Computed values

HSE06 hybrid DFT predicts that N on O's site next to Y on Ge's site in α-quartz GeO2 in P3121 (charge 0, spin 1, about C1 symmetry, nucleus: Y with 5 O at 2.04 to 2.84 Å and 1 N at 2.56 Å, part of the defect, 2.56 Å from the atom with the most spin) has a spin density integrated over the atom's Voronoi cell of -0.004 electrons, a s-orbital spin population in the atom's PAW sphere of -0.001 electrons, a p-orbital spin population in the atom's PAW sphere of -0.002 electrons, a d-projected spin magnetization within the atom's PAW sphere of -0.007 electrons and an atomic f spin population ρf (PAW sphere) of 0.001 electrons.

r²SCAN on HSE06 geometries gives the Sr–Ta complex (Sr_Hf–Ta_Hf) in m-hafnium dioxide (charge 0, spin 1/2, about C1 symmetry, nucleus: Hf with 7 O at 1.97 to 2.41 Å, 2.09 Å from the atom with the most spin) a spin density integrated over the atom's Voronoi cell of -0.012 electrons.

r²SCAN on HSE06 geometries predicts that the C–S complex (C_Si–S_O) in quartz (silicon dioxide) in P3₂21, no. 154 (charge +1, spin 1/2, about C1 symmetry, nucleus: Si with 3 O at 1.61 Å and 1 S at 2.09 Å, 2.09 Å from the atom with the most spin) has a spin density integrated over the atom's Voronoi cell of 0.002 electrons.

HSE06 hybrid DFT predicts that Au on Ge's site in diamond-cubic Ge in Fd-3m (at the measured lattice, charge -2, spin 1/2, about Cs symmetry, nucleus: Ge with 4 Ge at 2.45 to 2.46 Å, 6.03 Å from the atom with the most spin, mean of 2 alike) (remark: sensitive to the k-mesh) has a spin density integrated over the atom's Voronoi cell of 0.037 electrons, a s-orbital spin population in the atom's PAW sphere of 0.005 electrons, a p-orbital spin population in the atom's PAW sphere of 0.017 electrons and a d-projected spin magnetization within the atom's PAW sphere of 0.002 electrons.

DD-PBE0 on HSE06 geometries predicts that the As–vacancy complex (As_Ga–V_Ga) in zinc blende gallium(III) arsenide in F-43m, no. 216 (charge 0, spin 1/2, about C1 symmetry, nucleus: As with 3 Ga at 2.42 to 2.45 Å, 3.66 Å from the atom with the most spin) (remark: probably depends on the cell's size) has a spin density integrated over the atom's Voronoi cell of 0.039 electrons.

PBEsol on HSE06 geometries predicts that a Hg dopant on a Sn site in rutile stannic oxide (charge 0, spin 1, about D2h symmetry, nucleus: Sn with 6 O at 2.06 to 2.07 Å, 5.73 Å from the atom with the most spin, mean of 8 alike) has a spin density integrated over the atom's Voronoi cell of 0.000 electrons.

PBEsol on HSE06 geometries predicts that the P–Sc complex (P_Si–Sc_Si) in 4H-carborundum (4H polytype, charge +1, spin 1/2, on the quasi-cubic site of Si and the quasi-cubic site of Si, about C1 symmetry, nucleus: Si with 4 C at 1.86 to 1.88 Å, 1.86 Å from the atom with the most spin) has a spin density integrated over the atom's Voronoi cell of 0.005 electrons.

PBEsol on HSE06 geometries gives the C–Mg complex (C_O–Mg_Zr) in m-zirconium oxide (charge -1, spin 1/2, on the O site with 3 Zr at a mean 2.09 Å, about C1 symmetry, nucleus: Zr with 6 O at 2.05 to 2.29 Å and 1 C at 2.61 Å, 2.61 Å from the atom with the most spin) (remark: this charge is never the stable one) a spin density integrated over the atom's Voronoi cell of 0.092 electrons.

r²SCAN on HSE06 geometries predicts that a substitutional Mo dopant in diamond (carbon) (charge -1, spin 1/2, about D2d symmetry, nucleus: C with 4 C at 1.50 to 1.56 Å, 2.57 Å from the atom with the most spin, mean of 4 alike) has a spin density integrated over the atom's Voronoi cell of 0.023 electrons.

PBEsol on HSE06 geometries predicts that Au on Si's site next to Se on Si's site in diamond cubic Si in Fd-3m (charge 0, spin 1/2, about Cs symmetry, nucleus: Si with 4 Si at 2.36 to 2.37 Å, 5.9 Å from the atom with the most spin, mean of 2 alike) (remark: not a gapped ground state in this method; sensitive to the k-mesh) has a spin density integrated over the atom's Voronoi cell of 0.030 electrons.

r²SCAN on HSE06 geometries predicts that the W–H complex (W_Hf–Hᵢ) in ordered Hf₀.₅Zr₀.₅O₂ in Pc, no. 7 (polar orthorhombic phase, Hf and Zr in alternate (001) planes, charge -1, spin 1, about C1 symmetry, nucleus: Hf with 7 O at 2.04 to 2.28 Å, 3.34 Å from the atom with the most spin) has a spin density integrated over the atom's Voronoi cell of 0.008 electrons.

HSE06 hybrid DFT gives the La–Mg complex (La_Al–Mg_Al) in alpha-aluminium oxide in R-3c, no. 167 (charge 0, spin 1/2, about C1 symmetry, nucleus: Mg with 6 O at 1.89 to 2.27 Å, part of the defect, 2.27 Å from the atom with the most spin) a spin density integrated over the atom's Voronoi cell of -0.004 electrons, a s-orbital spin population in the atom's PAW sphere of -0.001 electrons and a p-orbital spin population in the atom's PAW sphere of -0.001 electrons.

HSE06 hybrid DFT gives the Ti–vacancy complex (Ti_Mg–V_Mg) in rock salt magnesia (charge +2, spin 1, about C2v symmetry, nucleus: Ti with 6 O at 1.88 to 2.10 Å, part of the defect, 4.58 Å from the atom with the most spin) (remark: HSE06, which gave the structure, may spread the hole too far) a spin density integrated over the atom's Voronoi cell of -0.002 electrons and a d-projected spin magnetization within the atom's PAW sphere of -0.002 electrons.

r²SCAN on HSE06 geometries gives a Ge dopant on a P site in cubic gallium(III) phosphide (charge 0, spin 1/2, about C1 symmetry, nucleus: P with 4 Ga at 2.35 to 2.37 Å, 3.83 Å from the atom with the most spin) (remark: sensitive to the k-mesh) a spin density integrated over the atom's Voronoi cell of 0.029 electrons.

r²SCAN on HSE06 geometries gives interstitial W in wurtzite GaN in P63mc (charge +1, spin 1/2, about Cs symmetry, nucleus: W with 3 N at 1.81 to 2.16 Å and 4 Ga at 2.34 to 2.71 Å, part of the defect and with the most spin) a spin density integrated over the atom's Voronoi cell of 0.591 electrons.

PBEsol on HSE06 geometries gives the Ca–Hf complex (Ca_Y–Hf_Y) in cubic yttrium(III) oxide in Ia-3, no. 206 (charge -1, spin 1/2, on the Y site with 6 O at a mean 2.28 Å and the Y site with 6 O at a mean 2.28 Å, about C1 symmetry, nucleus: Y with 6 O at 2.27 to 2.35 Å, with the most spin) a spin density integrated over the atom's Voronoi cell of 0.165 electrons.